Computed values

formula, symmetry, case, theory, result
Tl2SnBr6, Fm-3m, -, GGA-PBEsol, lowest optical phonon at the zone centre (negative if imaginary) -33.94 cm⁻¹
TiMo7, Cmmm, -, GGA-PBEsol, density of states within about 0.2 eV of the Fermi level 0.698 states/eV per atom
Au5NiBi, P4/mmm, -, HSE, lowest optical phonon at the zone centre (negative if imaginary) 45.43 cm⁻¹
HfPdCu, I4mm, -, SevenNet-l3i5 (machine-learned potential), volume 16.0 Å³ per atom
monoclinic niobium ditelluride, C2/m, biaxially strained by -1.5% in the (100) plane, GGA-PBEsol, "density of states within about 0.2 eV of the Fermi level 0.417 states/eV per atom; energy relative to the unstrained cell 3.347 meV/atom; mean in-plane stress, positive in tension -1.266 GPa"
NbPt2Ni, I4/mmm, -, GGA-PBEsol, density 15.72 g/cm³; mean distance to the nearest neighbour 2.710 Å; lattice constant a 3.833 Å; lattice constant c 7.789 Å; mean distance from the Nb site to its 12 nearest neighbours 2.725 Å
C10H8Br2F2N2Pd, P-1, -, rVV10, lowest optical phonon at the zone centre (negative if imaginary) 43.88 cm⁻¹
In3AlNP3, Amm2, -, SevenNet-0 (machine-learned potential), formation energy -0.13 eV per atom
SrCd2F6, C2/m, -, GGA-PBEsol, volume 17.1 Å³ per atom
Co2PdNi6, C2/m, -, MACE-MPA-0 (machine-learned potential), bulk modulus 208 GPa
Pt2In, P6_3/mmc, -, TPSS, density of states within about 0.2 eV of the Fermi level 0.296 states/eV per atom
RbAu2PSe4, I222, biaxially strained by +2.25% in the (001) plane, GGA-PBEsol, volume 28.7 Å³ per atom
La4AgS7, C2/m, biaxially strained by +2.4% in the (010) plane, r²SCAN, volume 26.0 Å³ per atom
α-tetrathiafulvalene (C6H4S4), P2_1/c, at 1 GPa, rVV10, hole mass (harmonic mean over directions) 1.853 m_e
ordered Ta1.5Nb0.5Mo, I4/mmm, -, SG4, density of states within about 0.4 eV of the Fermi level 0.978 states/eV per atom
ordered InP0.25As0.5Sb0.25, I-4, -, PET-OMAD-S (machine-learned potential), elastic constant C44 33.06 GPa; Poisson's ratio (Hill average) 0.298; Vickers hardness (empirical estimate) 3.732 GPa; longitudinal speed of sound in a polycrystal 3.963 km/s; transverse speed of sound in a polycrystal 2.127 km/s; elastic Debye temperature 230.3 K